Calculated properties

compound, symmetry, system, method, ionization potential (IP) [eV]
Sc4SnS8(2 0 1) slab, No. 12, -, r²SCAN, 6.61
ZnBe3Se4(1 0 2) slab, No. 121, -, r2SCAN+rVV10, 6.18
SnGeO3(0001) slab, No. 148, -, r²SCAN, 5.50
CaB2C14, Imm2, (010) surface, r²SCAN, 1.88
ruthenium diselenide(1 0 0) slab, No. 205, -, r²SCAN, 5.16
BaSrGaNbO6(1 1 0) slab, No. 216, -, r²SCAN, 6.23
indium monochloride(0 1 0) slab, No. 63, -, r²SCAN, 4.53
Ba2Zn2BrF7(0 0 1) slab, No. 11, -, r²SCAN, 6.39
Mg2AsI6F, P-1, (001) surface, r²SCAN, 6.48
RbRu(CN)3(1 0 0) slab, No. 225, -, r2SCAN+rVV10, 5.24
BeZn2SnP2Te2(1 1 4) slab, No. 115, -, r2SCAN+rVV10, 5.42
ZrCuSiAs-type LaZnAsO(1 0 2) slab, -, -, r²SCAN, 3.74
CoSbSe, Pbca, "(001) surface, no spin", r²SCAN, 5.18
Ge3As4(1 0 0) slab, No. 62, -, r²SCAN, 5.19
La3BiSe3(1 1 0) slab, No. 221, -, r2SCAN+rVV10, 4.18
Zn3CrN4(0 1 0) slab, No. 31, non-spin-polarized, r²SCAN, 5.23
BeSiN2, Pca21, (110) surface, r2SCAN+rVV10, 5.92
CsGd2CuS4(1 3 0) slab, No. 63, -, r2SCAN+rVV10, 4.23
K2ZnV2O7(0 0 1) slab, No. 136, -, r2SCAN+rVV10, 4.47
MgMnO3 ilmenite(0001) slab, -, -, r2SCAN+U, 5.83
CsNb3O8(0 1 0) slab, No. 63, -, r²SCAN, 4.98
CsMoOBr3F2(0 0 1) slab, No. 2, -, r2SCAN+rVV10, 7.37
lithium chromite(1 0 1) slab, No. 62, -, r2SCAN+rVV10, 3.11
Pt2SnO6, C2/m, (201) surface, r²SCAN, 7.01
HgGa2Se2(0001) slab, No. 194, -, r2SCAN+rVV10, 5.74
Cd4Te3S(11-20) slab, No. 156, -, r²SCAN, 5.63
Ge4WO11(1 0 0) slab, No. 2, -, r²SCAN, 8.48
LaAcO2Te(1 3 1) slab, No. 63, -, r2SCAN+rVV10, 3.64
Rb2LiSbF6(1 1 0) slab, No. 225, -, r2SCAN+rVV10, 6.26
Cs3InV2O8(0001) slab, No. 164, -, r²SCAN, 5.28
lithium cobalt dioxide(1 0 1) slab, No. 62, non-spin-polarized, r²SCAN, 3.35
BaNbVO6(1 1 0) slab, No. 26, -, r2SCAN+rVV10, 6.93